According to r2SCAN on HSE06 geometries, the Fe–Ga complex (Fe(i)–Ga(Si)) in silicon (Si) (charge 0, spin 3/2, about C3v symmetry, nucleus: Si with 4 Si at 2.34 to 2.36 Å, 4.79 Å from the atom with the most spin, mean of 3 alike) (remark: the isotropic part lacks core polarization) has a Fermi-contact hyperfine coupling a for silicon-29 of 2.96 MHz and an anisotropic part b of the silicon-29 hyperfine interaction (where A∥ = a + 2b) of -0.42 MHz.
At the HSE06 level, Cr on Si's site in 4H-SiC [P63mc] (4H polytype, charge 0, spin 1, on the quasi-cubic site of Si, about C3v symmetry, nucleus: Si with 4 C at 1.88 to 1.89 Å, 5.07 Å from the atom with the most spin) (remark: the isotropic part lacks core polarization) shows a Fermi-contact hyperfine coupling a for silicon-29 of 1.04 MHz and an anisotropic part b of the silicon-29 hyperfine interaction (where A∥ = a + 2b) of -0.08 MHz.
According to PBEsol on HSE06 geometries, N on O's site next to P on Si's site in alpha-quartz SiO2 [P3221] (charge -1, spin 1/2, about C1 symmetry, nucleus: Si with 4 O at 1.60 to 1.63 Å, 2.98 Å from the atom with the most spin) (remark: this charge is never the stable one; the isotropic part lacks core polarization) has a Fermi-contact hyperfine coupling a for silicon-29 of 10.1 MHz and an anisotropic part b of the silicon-29 hyperfine interaction (where A∥ = a + 2b) of 0.61 MHz.
According to HSE06, a Fe dopant on a Si site (FeSi) in β-silicon nitride (charge -2, spin 2, about Cs symmetry, nucleus: Si with 4 N at 1.65 to 1.76 Å, 3.02 Å from the atom with the most spin, mean of 2 alike) (remark: the isotropic part lacks core polarization) has a Fermi-contact hyperfine coupling a for silicon-29 of -1.31 MHz and an anisotropic part b of the silicon-29 hyperfine interaction (where A∥ = a + 2b) of -0.58 MHz.